Within DFT-r2SCAN, a (100)-oriented surface of NaCl-type TmAs (top layer TmAs, then TmAs) is found to have a surface formation energy of 0.79 J/m2.